Simulation summary

Calculations on Te_Ga^0 in tetragonal In2GaTe2Se (I4mm) (30-atom cell, from the pure elements) with PET-OMat-S (machine-learned potential) yield a defect formation enthalpy ΔHf of 0.34 eV.
With DFT-HSE06, we obtain for V_Ti^0 (site 4 of 4) in trigonal Ti4CuAl5 (P3m1) (40-atom cell, from the pure elements) (remark: doubtful: it includes the strain energy of another functional's geometry) a defect formation enthalpy ΔHf of 2.61 eV.
With DFT-HSE06, we obtain for V_Se^0 (next to 2 Cd and 2 Zn) in rhombohedral Cd3Zn4Se7 (R3) (28-atom cell, from the pure elements) a defect formation enthalpy ΔHf of 3.08 eV.
With DFT-HSE06, we obtain for a neutral Sn vacancy in Pd8AuSn6 (R-3) (30-atom cell, from the pure elements) (remark: doubtful: it includes the strain energy of another functional's geometry) a defect formation enthalpy ΔHf of 2.36 eV.
With r2SCAN+D3(BJ), we obtain for V_Zn^0 in cubic PtZn3 (Pm-3m) (32-atom cell, Zn-rich) a defect formation enthalpy ΔHf of 0.96 eV.
With r2SCAN+D3(BJ), we obtain for Ba_Sr^0 (next to 6 Ba and 6 Sr) in trigonal Ba2Sr7 (P-31m) (27-atom cell, Ba-rich) a defect formation enthalpy ΔHf of 0.10 eV.
With DFT (LDA), we obtain for a neutral Hg vacancy (next to 4 S) in Cd3Hg2S4Te (Imm2) (30-atom cell, from the pure elements) (remark: doubtful: it includes the strain energy of another functional's geometry) a defect formation enthalpy ΔHf of 3.09 eV.
With DFT-r2SCAN, we obtain for V_In^0 (site 2 of 2) in rhombohedral RbScIn2Cl6 (R3) (30-atom cell, from the pure elements) (remark: doubtful: it includes the strain energy of another functional's geometry) a defect formation enthalpy ΔHf of 0.52 eV.
With DFT-HSE06, we obtain for V_C^0 (next to 1 Hf and 5 Ta) in tetragonal HfTa3C4 (I4/mmm) (32-atom cell, from the pure elements) (remark: doubtful: it includes the strain energy of another functional's geometry) a defect formation enthalpy ΔHf of 0.91 eV.
Calculations on V_Sb^0 in cubic InNiSb (F-43m) (24-atom cell, from the pure elements) with DFT-PBEsol (remark: doubtful) yield a defect formation enthalpy ΔHf of 1.54 eV.
Calculations on V_Sb^0 in triclinic LaPt5Sb (P-1) (42-atom cell, from the pure elements) with DFT-r2SCAN yield a defect formation enthalpy ΔHf of 2.86 eV.
Calculations on Sb_i^0 in rhombohedral In4PSb3 (R3m) (32-atom cell, from the pure elements) with DFT (LDA) (remark: doubtful: it includes the strain energy of another functional's geometry) yield a defect formation enthalpy ΔHf of 1.58 eV.
With DFT-HSE06, we obtain for a neutral In-on-Ca antisite in Ca2Au3InAl4 (P-4m2) (30-atom cell, from the pure elements) (remark: doubtful: it includes the strain energy of another functional's geometry) a defect formation enthalpy ΔHf of 2.37 eV.
Calculations on V_S^0 in a sheet of Ga2TeS (48-atom cell, from the pure elements) with r2SCAN+SOC (remark: doubtful: it includes the strain energy of another functional's geometry) yield a defect formation enthalpy ΔHf of 3.69 eV.
Calculations on Hf_Zr^0 in rhombohedral HfZrGe2 (R-3m) (28-atom cell, from the pure elements) with DFT-PBEsol yield a defect formation enthalpy ΔHf of 0.33 eV.
With DFT-PBEsol, we obtain for Ca_Mg^0 (4-fold site) in monoclinic CaMg2Al2N4 (Cm) (27-atom cell, from the pure elements) a defect formation enthalpy ΔHf of 0.63 eV.